Simulation summary

Compound  Symmetry  System  Functional  Remark  Result
CdZn7O8  P3m1  -  vdW-DF-cx  doubtful: it includes the strain energy of another functional's geometry  formation energy -1.5 eV/atom
C22Br14  #12  -  r2SCAN+rVV10  -  formation energy 0.2 eV/atom
C26H18Se2  P-1  -  LDA  -  theoretical smallest direct gap 1.881 eV
Ru3Ir2Co5  #156  -  r²SCAN  -  density of states within about 0.2 eV of the Fermi level 0.867 states/eV per atom; spin polarisation near the Fermi level -30.20 %; largest spin moment on one atom 2.073 μB
OsRhPtNi  #47  +3.6% biaxial strain in the (010) plane  GGA-PBEsol  -  volume 14 Å³/atom
MgGa2HfO6  #146  -  r²SCAN  doubtful  hole mass (harmonic mean over directions) 2.274 m_e
W2MoS4Te2  #8  -  PET-MAD-S 1.6+D3(BJ) (machine-learned potential)  without LO-TO splitting  highest zone-center phonon frequency 407 cm-1
Y2FeAu  P4/mmm  +1.5% biaxial strain in the (001) plane, other dimensions held  HSE  -  theoretical band gap 0.0 eV
Ba2CdSeO6  #225  on the lattice of Ba2MgSeO6  GGA-PBEsol  -  reflectance at 589 nm 15.65 %; refractive index at 589 nm 2.280; extinction coefficient at 589 nm 0.233; refractive index at 193 nm 2.866; extinction coefficient at 193 nm 0.716
Sc4Mn2Fe2Si3Ge  #6  -  r²SCAN  -  volume 16 Å³/atom
ScZrP2  #166  -  r²SCAN  -  formation energy -1.6 eV/atom
γ′-TaCo3  -  +1.5% uniaxial strain along [111]  EAM (force field)  -  energy relative to the unstrained cell 2.530 meV/atom; uniaxial stress, positive in tension 4.396 GPa